DFT results

With PET-OMat-S (machine-learned potential), we obtain for iodine at the selenium position in Cu₅Se₂O in P2₁/m, monoclinic (1 in 8) a substitution energy of 0.51 eV.
With HSE06, we obtain for gallium at the germanium position in Zn₂GeO₄ in R3̄, rhombohedral (1 in 6) (remark: doubtful: it includes the strain energy of another functional's geometry) a substitution energy of 2.67 eV.
With r²SCAN+rVV10, we obtain for nickel at the lead position in pyrite-type PbO₂ in Pa3̄, cubic (1 in 8) a substitution energy of 1.95 eV.
Calculations on germanium at the titanium position in L21 AlCu₂Ti (1 in 8) with SevenNet-0 (machine-learned potential) yield a substitution energy of 1.65 eV.
With PBEsol, we obtain for palladium at the platinum position (14-fold site) in Ni₄Pt₃Ge₄ in P3m1, trigonal (1 in 9) a substitution energy of -0.13 eV.
Calculations on rhenium at the tungsten position in WGe₂ in I4/mmm, tetragonal (1 in 9) with optB88-vdW (remark: doubtful: it includes the strain energy of another functional's geometry) yield a substitution energy of 0.17 eV.
Calculations on Cl substituting for O (next to 2 Ti) in Ba3Ti2PbO9 in P-3m1 (1 in 18) with LDA (remark: doubtful: it includes the strain energy of another functional's geometry) yield a substitution energy of 2.76 eV.
With r²SCAN, we obtain for S substituting for O (3-fold site) in Mg3V2O8 in R-3m (1 in 32) a substitution energy of 3.69 eV.
With optB86b-vdW, we obtain for iron at the scandium position in Sc₂C in P3̄m1, trigonal (1 in 18) (remark: doubtful: it includes the strain energy of another functional's geometry) a substitution energy of 1.58 eV.
Calculations on Cd substituting for Mg in MgHg2Zn2Se5 in I-4m2 (1 in 5) with PET-MAD-S 1.6 (machine-learned potential) yield a substitution energy of 1.39 eV.
With r²SCAN, we obtain for Pt substituting for Au in TiAu2Al in Fm-3m (1 in 16) a substitution energy of -1.16 eV.
With AM05, we obtain for hafnium at the scandium position in ZrSc₄ in C2/m, monoclinic (1 in 24) (remark: doubtful: it includes the strain energy of another functional's geometry) a substitution energy of 0.09 eV.
With vdW-DF-cx, we obtain for W substituting for Mo (site 2 of 3) in NbVMo6 in P4/mmm (1 in 24) (remark: doubtful: it includes the strain energy of another functional's geometry) a substitution energy of -0.07 eV.
With LDA, we obtain for molybdenum at the tin position in SnZrS₄ in Pmn2₁, orthorhombic (1 in 4) (remark: doubtful: it includes the strain energy of another functional's geometry) a substitution energy of -0.83 eV.
Calculations on Ru substituting for Si in stannite Cu2HgSiTe4 in I-42m (1 in 5) with PBEsol yield a substitution energy of 1.17 eV.
With MACE-MPA-0 (machine-learned potential), we obtain for barium at the strontium position in WCa₂SrN₄ in Pmn2₁, orthorhombic (1 in 4) a substitution energy of 0.34 eV.